Computed values

rev-vdW-DF2 predicts that the reaction H2O* → OH* + H* on Ru(0001) precovered with 11.8 F per nm² (1.02 nm² cell) (remark: the barrier may be too high, as the path starts above the reactants' lowest state) has an O-H bond length in the transition state (breaking bond) of 1.41 Å, a rigid-slab imaginary frequency at the first-order saddle point, given as a positive number of 1275 cm-1, a net Bader charge on the adsorbate in the activated complex of -0.12 e and a change in forward activation energy on including zero-point energy of -0.22 eV.
rev-vdW-DF2 predicts that the reaction CH3OH* + Cl* → CH3O* + HCl* on Rh(211) precovered with 5.6 Cl per nm² (surface cell area 1.07 nm²) has an O-H bond length in the transition state (breaking bond) of 2.36 Å, a H-Cl bond length in the transition state (forming bond) of 1.32 Å, a rigid-slab imaginary frequency at the first-order saddle point, given as a positive number of 307 cm-1, a net Bader charge on the adsorbate in the activated complex of -0.28 e and a change in forward activation energy on including zero-point energy of -0.12 eV.
rev-vdW-DF2 predicts that *H2O + *I → *HI + *OH on ZrAl3(110) (D0₂₃, Al-terminated) has an O-H bond length in the transition state (breaking bond) of 1.34 Å, a H-I bond length in the transition state (forming bond) of 1.85 Å, a rigid-slab imaginary frequency at the first-order saddle point, given as a positive number of 554 cm-1, a net Bader charge on the adsorbate in the activated complex of -0.90 e and a change in forward activation energy on including zero-point energy of -0.15 eV.